| Formula | Case | Functional | Remark | Result |
|---|---|---|---|---|
| OH-terminated α-cristobalite SiO2(101) with 4.9 OH nm⁻² as single silanols | reaction O-W(NtBu)2(NMe2)* + H2 → O-WH(NtBu)2* + HNMe2 (co-reactant's ligand exchange; following O-H* + W(NtBu)2(NMe2)2 → O-W(NtBu)2(NMe2)* + HNMe2; the grafted W is bonded to one O of the surface), 1.63 nm² supercell | transition-state theory on rev-vdW-DF2//r2SCAN+rVV10 | r2SCAN+rVV10 missed its lab check on barriers | log10 of the pseudo-first-order rate constant (s⁻¹) for reaction of a free site with the gas at 1 Torr and 100 °C -14.7; log10 of the pseudo-first-order rate constant (s⁻¹) for reaction of a free site with the gas at 1 Torr and 200 °C -10.9; log10 of the pseudo-first-order rate constant (s⁻¹) for reaction of a free site with the gas at 1 Torr and 300 °C -8.3; log10 of the pseudo-first-order rate constant (s⁻¹) for reaction of a free site with the gas at 1 Torr and 400 °C -6.6 |
| biaxially strained H-covered Si(001)-(2×1), ε = +1.5% | reaction Si3H8(g) + H* → SiH3* + Si2H6(g) (exchange with a surface group; the molecule's Si atom gives one of its own H atoms to the leaving group, and takes the surface's) at a surface Si atom, 2.44 nm² surface cell | transition-state theory on RPBE//r2SCAN+rVV10 | not checked against measurements | log10 of the gas-surface reaction rate in s⁻¹ per free site at a reactant gas pressure of 1 Torr and 400 °C -14.3; log10 of the gas-surface reaction rate in s⁻¹ per free site at a reactant gas pressure of 1 Torr and 600 °C -10.6; log10 of the gas-surface reaction rate in s⁻¹ per free site at a reactant gas pressure of 1 Torr and 800 °C -8.2; log10 of the gas-surface reaction rate in s⁻¹ per free site at a reactant gas pressure of 1 Torr and 1000 °C -6.6 |
| slab of Ge(110) whose top-layer atoms are each capped with one F | etch step (*Ge)(*GeF)GeF2 + H2O(g) → (*Ge)GeF2(OH) + *GeHF (H2O breaking the Ge-Ge chain bond; once the site has reacted with 1 F2), 1.36 nm² surface cell | transition-state theory on RPBE//r2SCAN+rVV10 | r2SCAN+rVV10 missed its lab check on barriers | log₁₀[r(1 Torr, 25 °C)/s⁻¹] for reaction from the gas phase (r per free site) -17.3; log₁₀[r(1 Torr, 250 °C)/s⁻¹] for reaction from the gas phase (r per free site) -9.3; log₁₀[r(1 Torr, 600 °C)/s⁻¹] for reaction from the gas phase (r per free site) -4.9; common logarithm of the rate coefficient in s⁻¹ for crossing the barrier from the adsorbed state at 25 °C -8.7 |
| NH2/NH-terminated β-Si3N4(0001) (6.0 NH2/nm², 6.0 NH/nm²) | etch step (*N)2(*NH)Ge(NH2) + HCl(g) → (*N)2(*NH)GeCl + NH3(g) (HCl replacing NH2; Ge in place of the reacting Si atom), 1.50 nm² surface cell | transition-state theory on HSE06-D3(BJ)//r2SCAN+rVV10 with a ωB97M-V cluster correction | r2SCAN+rVV10 missed its lab check on barriers; a higher saddle may lie on the way; the saddle covers only a later part of the step | log₁₀[r(1 Torr, 250 °C)/s⁻¹] for reaction from the gas phase (r per free site) -2.2; log₁₀[r(1 Torr, 600 °C)/s⁻¹] for reaction from the gas phase (r per free site) -0.3 |